1. Au2CuIn (I4/mmm): r²SCAN mass density 14.00 g/cm^3, average nearest-neighbor distance 2.842 angstrom, a-axis length 4.224 angstrom, lattice parameter c 7.610 angstrom, d_min(Au–any atom) 2.842 angstrom
2. KScSe2 (P3m1): GGA-PBEsol mass density 3.631 g/cm^3, average nearest-neighbor distance 2.801 angstrom, a-axis length 3.968 angstrom, lattice parameter c 8.118 angstrom, average distance from the K site to its 4 nearest neighbors 3.107 angstrom
3. CaCrRh2 (P4/mmm): r²SCAN mass density 7.522 g/cm^3, average nearest-neighbor distance 2.697 angstrom, a-axis length 3.024 angstrom, lattice parameter c 7.192 angstrom, average distance from the Ca site to its 14 nearest neighbors 3.106 angstrom
4. As2S2Se (R3m): rev-vdW-DF2 mass density 4.581 g/cm^3, average nearest-neighbor distance 2.594 angstrom, a-axis length 3.691 angstrom, lattice parameter c 27.00 angstrom, average distance from the As site to its 6 nearest neighbors 2.637 angstrom